DFT results

Calculations on CaAu₂(112) surface in I4/mmm with r²SCAN+rVV10 yield a surface energy γ of 0.97 J/m2.